First-principles data

MgSiO3 (R32, #155) / GGA-PBE / lattice constant a: 4.895 Å / lattice constant c: 12.90 Å
RbKPt4Se6 (R3m, #160), substitutional Ir on the Pt site (IrPt) (6-fold site), 1/8 substitution / GGA-PBE / lattice constant a: 7.560 Å / lattice constant c: 20.11 Å / mean distance from the doped site to its 6 nearest neighbours: 2.529 Å / change in volume per atom: -0.200 %
NbVO5 (Cc, #9), substitutional N on the O site (N(O)) (site 3 of 5), N doping level: 3.33% / GGA-PBEsol / lattice constant a: 12.36 Å / lattice constant b: 4.781 Å / lattice constant c: 5.486 Å / mean distance from the doped site to its nearest neighbour: 1.802 Å / change in volume per atom: 0.315 %
BiSbSeTe2 (R3m, #160), substitutional As on the Se site (AsSe), As doping level: 14.3% / PBE+D3(BJ) / lattice constant a: 4.224 Å / lattice constant c: 29.52 Å / mean distance from the doped site to its 6 nearest neighbours: 2.963 Å / change in volume per atom: -0.844 %
CoCu (C2/m, #12) / GGA-PBE / lattice constant a: 9.077 Å / lattice constant b: 2.520 Å / lattice constant c: 4.422 Å / density: 8.873 g/cm³ / mean distance to the nearest neighbour: 2.443 Å / β of the conventional cell: 115.0 °
MgCdZn6O8 (Cm), Al substituting for Zn (site 4 of 4), 16.7% Al / GGA-PBEsol / lattice constant a: 10.62 Å / lattice constant b: 6.514 Å / lattice constant c: 7.732 Å / mean distance from the doped site to its 4 nearest neighbours: 1.819 Å / change in volume per atom: -0.353 %
YSc2InN4 (P4/mmm, #123), substitutional O on the N site (ON) (next to 2 In and 4 Sc), 1/16 substitution / GGA-PBEsol / lattice constant a: 4.623 Å / lattice constant c: 4.642 Å / mean distance from the doped site to its 6 nearest neighbours: 2.370 Å / change in volume per atom: -0.124 %
SnSi3Ge4 (P-43m, #215), substitutional Mg on the Sn site (MgSn), 1/4 substitution / GGA-PBEsol / lattice constant a: 5.673 Å / mean distance from the doped site to its 4 nearest neighbours: 2.551 Å / change in volume per atom: -0.160 %
C54 TiSi2 (Fddd), Nb substituting for Ti, 8.33% Nb / r²SCAN / lattice constant a: 4.790 Å / lattice constant b: 8.241 Å / lattice constant c: 8.532 Å / mean distance from the doped site to its 10 nearest neighbours: 2.695 Å / change in volume per atom: 0.310 %
SrMg2Bi2 (P-3m1, #164) / GGA-PBE / lattice constant a: 4.851 Å / lattice constant c: 8.022 Å / density: 5.630 g/cm³ / mean distance to the nearest neighbour: 3.065 Å / shortest distance between two atoms: 2.966 Å
SnSTe (P3m1, #156) / PBE+D3(BJ) / lattice constant a: 3.861 Å / lattice constant c: 12.24 Å
InGa2B2P5 (I-4m2, #119) / GGA-PBEsol / lattice constant a: 3.579 Å / lattice constant c: 26.85 Å / density: 4.159 g/cm³ / mean distance to the nearest neighbour: 2.180 Å / shortest distance between two atoms: 2.069 Å
ZrSnSe4 (P2/m, #10) / PBE+D3(BJ) / lattice constant a: 5.964 Å / lattice constant b: 3.767 Å / lattice constant c: 6.692 Å / density: 5.812 g/cm³ / mean distance to the nearest neighbour: 2.694 Å / β of the conventional cell: 92.17 °
BaS (P63/mmc, #194) / r²SCAN / lattice constant a: 4.439 Å / lattice constant c: 7.787 Å / density: 4.233 g/cm³ / mean distance to the nearest neighbour: 3.219 Å / shortest distance between two atoms: 3.219 Å; vs experimental value: BaS (Fm-3m): density = 4.25 g/cm³ (given as specific gravity)
ScAlO3 (R3, #146) / GGA-PBEsol / lattice constant a: 5.148 Å / lattice constant c: 13.51 Å
LaY2LuO6 (P3m1, #156) / GGA-PBEsol / lattice constant a: 3.692 Å / lattice constant c: 11.64 Å / density: 7.103 g/cm³ / mean distance to the nearest neighbour: 2.287 Å / shortest distance between two atoms: 2.201 Å
m-HfO2, substitutional Zr on the Hf site (ZrHf), 1/8 substitution / r²SCAN / lattice constant a: 5.101 Å / lattice constant b: 5.167 Å / lattice constant c: 5.277 Å / mean distance from the doped site to its 7 nearest neighbours: 2.156 Å / change in volume per atom: 0.479 %
CdZnSeTe (P3m1, #156) / GGA-PBE / lattice constant a: 4.372 Å / lattice constant c: 7.168 Å / density: 5.378 g/cm³ / mean distance to the nearest neighbour: 2.586 Å / shortest distance between two atoms: 2.488 Å
MgCdZnTe3 (P63mc, #186), substitutional As on the Te site (AsTe) (next to 1 Cd and 3 Mg), 1/18 substitution / GGA-PBEsol / lattice constant a: 4.428 Å / lattice constant c: 22.15 Å / mean distance from the doped site to its 4 nearest neighbours: 2.533 Å / change in volume per atom: -1.517 %
Fe2P-type Pt2Ge / GGA-PBEsol / lattice constant a: 6.786 Å / lattice constant c: 3.432 Å / density: 16.84 g/cm³ / mean distance to the nearest neighbour: 2.484 Å / shortest distance between two atoms: 2.435 Å; vs experimental value: a = 6.67, c = 3.52 Å (C22)
CoNi3Si4 (Pm, #6) / GGA-PBEsol / lattice constant a: 5.118 Å / lattice constant b: 3.262 Å / lattice constant c: 5.611 Å
Ga4B8GeP11 (P3m1) / GGA-PBEsol / lattice constant a: 6.704 Å / lattice constant c: 8.686 Å
ThTi2O6 (C2/c, #15), substitutional In on the Ti site (InTi), In doping level: 25% / r²SCAN / lattice constant a: 10.92 Å / lattice constant b: 8.694 Å / lattice constant c: 5.290 Å / mean distance from the doped site to its 6 nearest neighbours: 2.147 Å / change in volume per atom: 3.587 %
B2CS (R3m) / GGA-PBEsol / lattice constant a: 2.891 Å / lattice constant c: 14.81 Å / density: 3.053 g/cm³ / mean distance to the nearest neighbour: 1.685 Å / shortest distance between two atoms: 1.575 Å